DFT results

Within DFT-r2SCAN, hR24-WB$_3$(10-14) surface is found to have a surface energy of 3.40 J/m².